Formula  Symmetry  Case  Theory  Remark  Result
m-HfO2 (001) slab in vacuum (P21/c, 6 cation layers)  -  at -3% biaxial strain, bare  HSE06 on r2SCAN+rVV10 geometries  not checked against measurements  E_surf (mean of both faces, relative to the equally strained crystal) 1.46 J/m2; energy above the unstrained bulk P21/c phase 463.0 meV per cation; excess energy of the equally strained parent bulk over the zero-strain bulk monoclinic polymorph (P21/c) 87.7 meV per cation; absolute difference in E_vac between the top and bottom surfaces 0.00 eV
gaseous Cu(CO)2  -  name: dicarbonylcopper  binary-encounter-Bethe (BEB) theory on Hartree-Fock orbitals with an ωB97M-V threshold  not checked against measurements; Hartree-Fock's electronic state may differ from DFT's  electron-impact ionisation rate coefficient for Maxwellian electrons at kT = 2 eV 9.4e-16 m³/s; electron-impact ionisation rate coefficient for Maxwellian electrons at kT = 3 eV 3.6e-15 m³/s; electron-impact ionisation rate coefficient for Maxwellian electrons at kT = 5 eV 1.4e-14 m³/s; electron-impact ionisation rate coefficient for Maxwellian electrons at kT = 10 eV 5.4e-14 m³/s
α-quartz SiO2  P3221  interstitial Na  r2SCAN with HSE06 band edges + a polaron self-interaction correction  a lower state may be missing  ZPL energy for hole capture by the 0 charge state 6.57 eV; relaxation energy for hole capture in charge state 0 3.11 eV; mean phonon energy ħω for hole capture at q = 0 66 meV; lower bound on the Huang–Rhys factor S for hole capture in charge state 0 47.3; crossing-point barrier for nonradiative multiphonon hole capture by the center in charge state 0 0.96 eV; emission bandwidth at 300 K for hole capture by a center of charge 0 1.15 eV
amorphous Si3N4 with 4.3×10¹⁴ cm⁻² NH2 and 4.3×10¹⁴ cm⁻² NH  -  tricarbonyl(2,3-dimethylbutadiene)ruthenium adsorbed on a full inhibitor layer of butanal (bound by butanal → C4H8O*; 0.9 per nm²), 1.16 nm² cell  transition-state theory on optB88-vdW//r2SCAN+rVV10  not checked against measurements; one patch of a glass that a learned potential made; the slab has a lower form; with estimated vibrations  molecular desorption activation energy from the local Arrhenius slope at 250 °C 0.87 eV; log10(k_des/s⁻¹) for molecular desorption at 150 °C 8.1; log10(k_des/s⁻¹) for molecular desorption at 250 °C 10.1; log10(k_des/s⁻¹) for molecular desorption at 350 °C 11.4